{"compound": "ZrPt2Zn", "space_group": "Pmmn", "method": "r²SCAN", "compression modulus [GPa]": 191}
{"compound": "YNaSiS4", "space_group": "#11", "method": "HSE", "theoretical electronic band gap [eV]": 3.36}
{"compound": "KGeAsTe3", "space_group": "#11", "method": "r2SCAN+rVV10", "closest Ge–Te contact distance [Å]": 2.69, "closest As–Te contact distance [Å]": 2.74, "closest K–Ge contact distance [Å]": 3.46}
{"compound": "AuBa4I2Br", "space_group": "#10", "method": "r2SCAN+rVV10", "4p-projected electron count per Br site in the occupied bands": 5.8, "Br 4p-band center vs. EF (occupied states) [eV]": -6.24}
{"compound": "BiInSc4N2", "space_group": "#187", "method": "r²SCAN", "shear modulus G [GPa]": 64.4, "elastic modulus [GPa]": 161, "Poisson's ratio": 0.25, "density [g cm⁻³]": 6.33, "bulk modulus B [GPa]": 108, "universal elastic anisotropy (AU)": 0.10}
{"compound": "ZnAuPtY", "space_group": "#160", "method": "r²SCAN", "D(EF) with spin-orbit interaction [per eV per atom]": 0.47}
{"compound": "PbCa2SrCl8", "space_group": "#10", "method": "r2SCAN+rVV10", "me* (3° from [10−1]) [m₀]": 0.49, "me* (5° from [101]) [m₀]": 6.3, "effective mass of electrons along the crystallographic b axis [m₀]": 8.7}
{"compound": "AuCuSr2As2", "space_group": "#187", "method": "r²SCAN", "avg. Bader vol. (Sr) [Å3]": 18.9, "avg. Bader vol. (Cu) [Å3]": 19.3, "avg. Bader vol. (Au) [Å3]": 26.9, "avg. Bader vol. (As) [Å3]": 29.1}